Calculated properties

Task: estimate the DFT-PBEsol result for a substitutional aluminum impurity at the iron site in rhombohedral Fe3Se4 (space group R-3) (1 in 12).
Answer: density of states N(E) averaged over approximately EF ± 0.4 eV 0.707 states/eV per atom, spin polarisation near the Fermi level -4.97 %, total spin magnetic moment of the cell 14.74 Bohr magnetons and maximum local spin moment 1.639 Bohr magnetons

Task: estimate the vdW-DF-cx result for a substitutional gold impurity at the palladium site in orthorhombic Pd2B (space group Pnnm) (1 in 16).
Answer: density of states N(E) averaged over approximately EF ± 0.4 eV 0.263 states/eV per atom

Q: What does DFT-PBEsol give for a substitutional aluminum impurity at the tin site (5-fold site) in tetragonal Sr2MgIr4Sn3 (space group P-4m2) (16.7% Al)?
A: The density of states N(E) averaged over approximately EF ± 0.4 eV is 0.403 states/eV per atom.

Q: What does r²SCAN+SOC give for a substitutional bismuth impurity at the germanium site (site 3 of 6) in monoclinic SnSi3CGe3 (space group Pm) (1 in 12)?
A: The density of states N(E) averaged over approximately EF ± 0.4 eV is 0.094 states/eV per atom.

Task: estimate the MS0 result for a substitutional germanium impurity at the carbon site in β-Mn-type Mo3Al2C (1 in 4).
Answer: density of states N(E) averaged over approximately EF ± 0.4 eV 0.583 states/eV per atom

Q: What does r²SCAN+rVV10 give for a substitutional gold impurity at the rhodium site in cubic IrRh3 (space group Pm-3m) (1 in 24)?
A: The density of states N(E) averaged over approximately EF ± 0.4 eV is 1.218 states/eV per atom.

Task: estimate the DFT-r2SCAN result for a neutral palladium monovacancy (site 2 of 2) in tetragonal Pt5Pd3 (space group P4/mmm) (32-atom cell).
Answer: density of states N(E) averaged over approximately EF ± 0.4 eV 1.447 states/eV per atom

Q: What does DFT-PBEsol give for tetragonal Sr2Ag3AlSn4 (space group P-4m2) (remark: doubtful)?
A: The density of states N(E) averaged over approximately EF ± 0.4 eV is 0.264 states/eV per atom.

Q: What does DFT-HSE06 give for a substitutional scandium impurity at the tungsten site (site 1 of 2) in trigonal NbW2MoTe8 (space group P3m1) (1 in 6)?
A: The density of states N(E) averaged over approximately EF ± 0.4 eV is 0.340 states/eV per atom.

Q: What does DFT-r2SCAN give for a substitutional chlorine impurity at the phosphorus site in orthorhombic MnFe4B2P (space group Fmmm) (1 in 4)?
A: The density of states N(E) averaged over approximately EF ± 0.4 eV is 0.531 states/eV per atom, the spin polarisation near the Fermi level is -25.13 %, the total spin magnetic moment of the cell is 47.16 Bohr magnetons and the maximum local spin moment is 2.952 Bohr magnetons.

Q: What does DFT-r2SCAN give for As substituting for Te (site 1 of 2) in SnPtS3Te (space group Cm) (1 in 4)?
A: The density of states N(E) averaged over approximately EF ± 0.4 eV is 0.179 states/eV per atom.

Q: What does DFT-HSE06 give for P substituting for As in BaCu6As2 (space group P4/mmm) (1 in 8)?
A: The density of states N(E) averaged over approximately EF ± 0.4 eV is 0.167 states/eV per atom.

Task: estimate the r²SCAN+SOC result for a substitutional gallium impurity at the iridium site in tetragonal VIr (6.25% Ga).
Answer: density of states N(E) averaged over approximately EF ± 0.4 eV 0.915 states/eV per atom

Task: estimate the DFT-HSE06 result for rhombohedral Ti4NbCN4 (space group R3m).
Answer: density of states N(E) averaged over approximately EF ± 0.4 eV 0.299 states/eV per atom

Q: What does rMS-RPBEl give for a neutral calcium-on-barium antisite in tetragonal BaSrCa2Pt (space group P4/mmm) (30-atom cell)?
A: The density of states N(E) averaged over approximately EF ± 0.4 eV is 0.765 states/eV per atom.

Q: What does DFT-r2SCAN give for tetragonal Ca2Zn4AlGe3 (space group P-4m2)?
A: The density of states N(E) averaged over approximately EF ± 0.4 eV is 0.177 states/eV per atom.

Q: What does DFT-HSE06 give for Ca6Ag5PdAl9 (space group Cm) (close pair)?
A: The density of states N(E) averaged over approximately EF ± 0.4 eV is 0.360 states/eV per atom.

Task: estimate the DFT-HSE06 result for a substitutional oxygen impurity at the nitrogen site (site 3 of 3) in trigonal Ti8Al2CN5 (space group P-3m1) (20% O).
Answer: density of states N(E) averaged over approximately EF ± 0.4 eV 0.265 states/eV per atom

Task: estimate the N12 result for orthorhombic Zr2In (space group Cmcm).
Answer: density of states N(E) averaged over approximately EF ± 0.4 eV 1.031 states/eV per atom

Q: What does DFT-HSE06 give for a substitutional manganese impurity at the hafnium site in rhombohedral ordered HfGa0.5Al1.5 (space group R-3m) (1 in 8)?
A: The density of states N(E) averaged over approximately EF ± 0.4 eV is 0.269 states/eV per atom, the spin polarisation near the Fermi level is 9.04 %, the total spin magnetic moment of the cell is 2.993 Bohr magnetons and the maximum local spin moment is 4.234 Bohr magnetons.

Task: estimate the DFT-r2SCAN result for a substitutional lead impurity at the silicon site (site 2 of 2) in tetragonal CaZrMn4Si4 (space group P4/mmm) (1 in 16).
Answer: density of states N(E) averaged over approximately EF ± 0.4 eV 0.471 states/eV per atom, total spin magnetic moment of the cell 36.91 Bohr magnetons and maximum local spin moment 2.661 Bohr magnetons

Task: estimate the DFT-r2SCAN result for trigonal MgYAlGe2 (space group P3m1).
Answer: density of states N(E) averaged over approximately EF ± 0.4 eV 0.128 states/eV per atom

Q: What does DFT-PBEsol give for a substitutional cadmium impurity at the aluminum site (14-fold site) in monoclinic LaCu4Al8 (space group C2/m) (1 in 16)?
A: The density of states N(E) averaged over approximately EF ± 0.4 eV is 0.278 states/eV per atom.

Q: What does DFT-HSE06 give for In substituting for Sn (next to 3 Ge and 1 Si) in SnGe4Si (space group Pm) (1 in 4)?
A: The density of states N(E) averaged over approximately EF ± 0.4 eV is 0.103 states/eV per atom.